First-principles data

TaNbMo2S8 (Imm2) / GFN1-xTB (tight binding) / V/N 17.2 Å³ per atom
ordered Ga₀.₅Al₀.₅P (R3m, #160) / PBEsol / V/N 20.3 Å³ per atom
In₂GaN₃ (I-4m2, #119) / PET-OMat-S+D3(BJ) (machine-learned potential) / isotropic shear modulus μ (Hill approximation) 64.42 GPa / modulus of elasticity (Hill average) 167.5 GPa / C11 246.9 GPa / C12 54.56 GPa / C13 115.4 GPa / C33 192.2 GPa
WGeSi2O8 (C2/m) / PET-MAD-S 1.6 (machine-learned potential) / V/N 9.1 Å³ per atom
ordered Sn₀.₂₅Si₀.₇₅O₂ (Immm, #71) / PBEsol (remark: doubtful: it includes the strain energy of another functional's geometry) / ΔEf -2.37 eV per atom
RbF (F-43m, #216) / r2SCAN / energy relative to the rock-salt phase 122.4 meV/atom
LaIr₅ (P6/mmm, #191) / PBEsol / density of states within about 0.2 eV of the Fermi energy 1.307 states/eV per atom
SrTiO₃ (Amm2, #38) / HSEsol / calculated band gap 3.37 eV; vs measured: SrTiO3 (perovskite): band gap = 3.2 eV (n-type anode, band-gap light photon energy)
YScInN₃ (P3m1, #156) / PET-OMat-S (machine-learned potential) / V/N 13.1 Å³ per atom
SrCaBi (I4/mmm, #139) / PBEsol / V/N 34.9 Å³ per atom
Ga₄TeSeS₂ (P3m1, #156), -0.8% biaxial strain in the (0001) plane / vdW-DF2 (remark: doubtful: the gap is so narrow that the bands may be inverted) / electron effective mass m* 0.14 m0
tetragonal GeO₂, started as rutile / PBE / ΔEf -1.61 eV per atom; vs measured: formation enthalpy = -580 kJ/mol (α, tetragonal)
GaB2AsSb2 (P3m1) / r2SCAN / ΔEf 0.28 eV per atom
Sc₂GaAlO₆ (P-6m2, #187) / PBE (remark: doubtful: it includes the strain energy of another functional's geometry) / ΔEf -2.94 eV per atom
Mn₃IrN (Pm-3m, #221), +1% biaxial strain in the (001) plane, other dimensions held / PBEsol (remark: doubtful) / density of states within about 0.2 eV of the Fermi energy 1.299 states/eV per atom / energy relative to the unstrained structure 4.866 meV/atom / mean biaxial stress (tension positive) 7.820 GPa
Ba₂FeNbO₆ (P4/mmm, #123), +3% biaxial strain in the (001) plane, other dimensions held / PBEsol (remark: not the ground state) / density of states within about 0.2 eV of the Fermi energy 0.249 states/eV per atom / spin polarisation near the Fermi level -42.54 % / largest local magnetic moment (spin contribution) 3.549 μB / energy relative to the unstrained structure 24.05 meV/atom / mean biaxial stress (tension positive) 9.776 GPa